AsVSe<sub>4</sub>, atomically thin sheet by SevenNet-0 (machine-learned potential) => average two-dimensional elastic modulus E<sub>2D</sub> 14.26 N/m
NbSSe, atomically thin sheet by SevenNet-0 (machine-learned potential) => average two-dimensional elastic modulus E<sub>2D</sub> 57.36 N/m
BiSbSe<sub>2</sub>Te, atomically thin sheet by GGA-PBEsol => average two-dimensional elastic modulus E<sub>2D</sub> 57.62 N/m
GeBi<sub>2</sub>STe<sub>3</sub>, atomically thin sheet by DFT-LDA => average two-dimensional elastic modulus E<sub>2D</sub> 81.47 N/m